Simulation summary

crystal, symmetry, case, experimental value, method, result
dimagnesium silicate, No. 164, +2% biaxial strain in the (0001) plane, "unstrained Mg2SiO4 (forsterite, Pnma): refractive index 1.63 (at 589 nm, anisotropic crystal), size of the birefringence 0.035 (at 589 nm)", AM05, "mean clamped-ion dielectric constant 2.800; n_avg (long-wavelength limit, mean over directions) 1.673; extraordinary minus ordinary refractive index 0.017"
CaMgSi3, No. 31, -, -, r2SCAN meta-GGA, lattice parameter a 4.145 Å; lattice constant b 8.122 Å; lattice parameter c 6.700 Å; theoretical density 2.189 g/cc; average nearest-neighbour interatomic distance 2.534 Å; average bond length from Si to its 4 closest atoms 2.503 Å
Sr2YScAg4Zn2, No. 21, -, -, r2SCAN meta-GGA, theoretical density 5.907 g/cc; average nearest-neighbour interatomic distance 2.939 Å; lattice parameter a 6.070 Å; lattice constant b 13.30 Å; lattice parameter c 6.068 Å; mean Ag-site bond distance (CN = 5) 2.866 Å
Ba2SrMn2O8, No. 166, -0.75% biaxial strain in the (0001) plane, -, r²SCAN+rVV10, maximum local spin moment 1.535 μB; energy relative to the unstrained structure 0.736 meV atom⁻¹; ⟨σ_∥⟩ (tension positive) -1.083 GPa